Simulation summary

CuTa2(P2O7)3 (P2_1/c); r2SCAN+U; sizes of spin moments (with spin-orbit coupling, Cu): 0.81 μB; net spin moment (with spin-orbit coupling): 1.00 μB per formula unit